amorphous HfO2 with 6.7 OH per nm², reaction O-H* + Hf(NMe2)4 → O-Hf(NMe2)3* + HNMe2 (Hf(NMe2)4 = tetrakis(dimethylamido)hafnium) at a full inhibitor layer of (3-aminopropyl)triethoxysilane (bound by APTES + H* → SiC7H18NO2* + C2H6O; 1.7 per nm²), less one molecule per cell,, 1.19 nm² cell by r2SCAN+rVV10 (remark: not checked against measurements; one patch of a glass that a learned potential made; the reference layer relaxed to a lower form) → energy of the transition state with respect to the separated reactants -1.10 eV, barrier height measured from the adsorbed state 0.36 eV, inhibitor-induced shift in transition-state energy (inhibited minus uninhibited surface, each at its best site) 0.96 eV, E(adsorbed products) − E(separated reactants) -2.02 eV, reaction energy including product desorption, relative to the separated reactants -1.40 eV